First-principles data

[HSE06 ΔSCF on r2SCAN+rVV10 geometries] bare wurtzite ZnO(10-10), surface Zn atom (bonded to 3 O, and to F of the adsorbate; level with the adsorbate-free surface's top heavy atom) beside reacted ClF3 (split into ClF2 (on O and Zn) and F (on Zn)), coverage 0.75 per nm² (remark: its lab check passed, but had no case like this; its calibration, in a metal, may not carry over; other products may be lower): Zn 2p3/2 binding energy (referenced to the vacuum level of the adsorbate-free surface, calibrated to one measured line) = 1026.35 eV